When CaCuTe2 (P4/mmm) is calculated with DFT-r2SCAN, the density of states within about 0.2 eV of the Fermi level is 0.577 states/eV per atom and the mean Fermi velocity is 4.494 10⁵ m/s.
When Ta4N5 (I4/m) is calculated with DFT (LDA), the density of states within about 0.2 eV of the Fermi level is 0.177 states/eV per atom.
When Li2MgCuF6 (P4/mmm) is calculated with rev-vdW-DF2, the density of states within about 0.2 eV of the Fermi level is 0.162 states/eV per atom, the spin polarisation near the Fermi level is -60.81 % and the largest spin moment on one atom is 0.638 μB.
When L12 TiCo3 (Pm-3m) (+3% equibiaxial strain in (110), other strain components zero) is calculated with MVS (remark: doubtful), the density of states within about 0.2 eV of the Fermi level is 0.981 states/eV per atom, the mean Fermi velocity is 2.401 10⁵ m/s, the spin polarisation near the Fermi level is -92.47 % and the largest spin moment on one atom is 1.355 μB.
When Ni2InBi3 (Amm2) (at the lattice parameters of Ag2InBi3) is calculated with DFT-r2SCAN, the density of states within about 0.2 eV of the Fermi level is 0.748 states/eV per atom.
We ran DFT-HSE06 on SrAuAs (P-6m2) ((0001)-plane biaxial strain: +0.8%) and found that its density of states within about 0.2 eV of the Fermi level is 0.025 states/eV per atom.
We ran DFT-HSE06 on PuNi3 (Pm-3m) (remark: doubtful) and found that its density of states within about 0.2 eV of the Fermi level is 1.152 states/eV per atom, its spin polarisation near the Fermi level is 89.85 % and its largest spin moment on one atom is 4.480 μB.
When Pd5AuBi (P4/mmm) is calculated with DFT-HSE06, the density of states within about 0.2 eV of the Fermi level is 0.409 states/eV per atom.
We ran AM05 on MoZr2N (Immm) and found that its density of states within about 0.2 eV of the Fermi level is 0.731 states/eV per atom and its mean Fermi velocity is 2.990 10⁵ m/s.
When WZr2Se3Te3 (Cm) (at p = 4 GPa) is calculated with r2SCAN+SOC, the density of states within about 0.2 eV of the Fermi level is 0.444 states/eV per atom.
When Ti5Nb4Al (P4/mmm) is calculated with v2-sregTM, the density of states within about 0.2 eV of the Fermi level is 1.696 states/eV per atom.
We ran DFT-r2SCAN on FeCo3Ni3 (R3m) and found that its density of states within about 0.2 eV of the Fermi level is 0.913 states/eV per atom, its spin polarisation near the Fermi level is -70.94 % and its largest spin moment on one atom is 2.809 μB.
When Ga2B2N3Sb (P3m1) is calculated with vdW-DF-cx, the density of states within about 0.2 eV of the Fermi level is 0.181 states/eV per atom.
We ran MS1 on Pb2TiBiSe6 (R-3) ((0001)-plane biaxial strain: -1%) and found that its density of states within about 0.2 eV of the Fermi level is 0.492 states/eV per atom.
When Ga3Al2N3Sb2 (Cm) is calculated with optB88-vdW, the density of states within about 0.2 eV of the Fermi level is 0.103 states/eV per atom.
We ran LDA+SOC on Ni3Sb (P63/mmc) (at p = 10 GPa) and found that its density of states within about 0.2 eV of the Fermi level is 0.718 states/eV per atom.